Simulation summary

the aqueous cleavage of the Sc-N bond of Sc(OH)2(H2O)-NHSc(OH)2(H2O) (a cluster model of ScN) by HF2⁻, 3 further explicit waters, etchant at 1 mol/L, a path on which the metal first binds the new group; ωB97M-V/SMD//B3LYP-D4 (remark: this method missed its lab check; includes the metal's uptake of water; the metal may hold too few waters; forms with a further bridge, which can be much lower, were left out); electronic energy of the second transition state relative to the separated reactants (Sc-F forms and Sc-O breaks): -172.9 kJ/mol
aqueous-phase scission of the silicon–germanium bond in Si(SiH₃)₂(OH)-GeH₃ (a molecular model for SiGe) by the OH⁻ ion, associative pathway, 3 additional explicit waters, etchant concentration 1 mol/L; ωB97M-V/SMD//B3LYP-D4 (remark: this method missed its lab check; no saddle was found, so a constrained structure stands in for it); electronic energy of the second transition state relative to the separated reactants (Si-Ge breaks): -74.0 kJ/mol
aqueous cleavage of the Si-O bond of Si(OH)3-OC(O)CH3 (a cluster model of deposited SiO2) by water, +3 explicit H2O, pure H2O, associative; ωB97M-V/SMD//B3LYP-D4 (remark: this method missed its lab check; no saddle was found, so a constrained structure stands in for it); electronic energy of the second transition state relative to the separated reactants (Si-O breaks and H transfer): 2.8 kJ/mol
Ge–O rupture in Ge(GeH₃)(OH)₂–OGeH₃ by H₃PO₄ in aqueous medium (cluster model, native GeOx), associative pathway, 3 additional explicit waters, etchant concentration 1 mol/L; ωB97M-V/SMD//B3LYP-D4 (remark: this method missed its lab check; no saddle was found, so a constrained structure stands in for it); electronic energy of the second transition state relative to the separated reactants (Ge-O breaks): -44.9 kJ/mol
the aqueous cleavage of the Al-Sb bond of Al(OH)2(H2O)-SbH2 (a cluster model of AlSb) by H3PO4, 3 further explicit waters, etchant at 1 mol/L, a path on which the metal first binds the new group; ωB97M-V/SMD//B3LYP-D4 (remark: this method missed its lab check; includes the metal's uptake of water; the metal may hold too few waters); electronic energy of the second transition state relative to the separated reactants (Al-Sb breaks): -96.9 kJ/mol; electronic energy of the second intermediate relative to the separated reactants (with the bond broken and a new group other than water on the metal): -140.8 kJ/mol; electronic energy of the third transition state relative to the separated reactants (H transfer): -117.1 kJ/mol
wet-etch step in which HF and H₃O⁺ in water jointly break the In-O bond of the In₂O₃ cluster model In(OH)F(H₂O)-OIn(OH)₂(H₂O), with 3 extra waters treated explicitly, 1 mol L⁻¹ preassembled etchant, metal first coordinates the incoming group; ωB97M-V/SMD//B3LYP-D4 (remark: this method missed its lab check; a structure keeps a stray imaginary mode; includes the metal's uptake of water; the metal may hold too few waters; forms with a further bridge, which can be much lower, were left out); electronic energy of the second transition state relative to the separated reactants (In-O forms and In-O breaks): -176.9 kJ/mol
Si–C bond oxidation by H₂SO₅ in aqueous solution for the Si(OSiH₃)(OH)₂-CH₃ cluster model of low-k organosilicate glass, multi-step oxidation pathway, 3 extra explicit waters, 1 mol L⁻¹ pre-associated etchant; ωB97M-V/SMD//B3LYP-D4 (remark: this method missed its lab check; probably too high, as this functional overestimates saddles with a long O-O bond); electronic energy of the second transition state relative to the separated reactants (C-O forms, Si-C breaks, O-O breaks and 2 H transfers): 106.4 kJ/mol
the aqueous oxidation of the Si-C bond of Si(OH)2F-CH2SiH3 (a cluster model of SiC or SiCO) by HO2⁻, 3 further explicit waters, etchant at 1 mol/L, multistep oxidation; ωB97M-V/SMD//B3LYP-D4 (remark: this method missed its lab check; probably too high, as this functional overestimates saddles with a long O-O bond); electronic energy of the second transition state relative to the separated reactants (C-O forms, Si-C breaks, O-O breaks and H transfer): 43.9 kJ/mol